According to r²SCAN, ZrPd5Au6 in Immm, #71 has a calculated band gap of 0.00 eV.

At the HSE06 level, Cu2InGaSe4 in I-4, #82 shows a calculated band gap of 1.08 eV.

At the HSE06 level, Cr(BF4)2 in C2/m, #12 shows a calculated band gap of 4.27 eV.

At the GW (G₀W₀@r2SCAN) level, BaV2O6 in C222, #21 shows a calculated band gap of 5.09 eV.

According to r²SCAN, MoFe4Pt in F-43m has a calculated band gap of 0.00 eV.

At the r2SCAN+rVV10 level, MgIn2Te4 in I-42m, #121 shows a calculated band gap of 1.17 eV.

According to HSE06, Na2CeCu2S4 in C2/m, #12 has a calculated band gap of 1.30 eV.

According to HSE06, InAsO4 in I41/amd has a calculated band gap of 3.86 eV.

At the HSE06 level, LaIrSbO6 in P312, #149 shows a calculated band gap of 1.59 eV.

At the HSE06 level, C30H28F4N12O6 in P-1, #2 shows a calculated band gap of 3.93 eV.

At the HSE06 level, NaNd4N2I7 in Pna21, #33 (remark: 4f levels left out) shows a calculated band gap of 3.59 eV.

At the HSE06 level, RaHfTeO6 in P-31c, #163 shows a calculated band gap of 4.44 eV.

According to HSE06, AgBiO2 in P21/m, #11 has a calculated band gap of 2.22 eV.

According to HSE06, PdSiS in Pca21, #29 has a calculated band gap of 0.85 eV.

At the r2SCAN+rVV10 level, CsCrP2O2Se4S in C2, #5 shows a calculated band gap of 0.40 eV.

According to HSE06, LiTl2AgTe4 in I-4, #82 has a calculated band gap of 0.79 eV.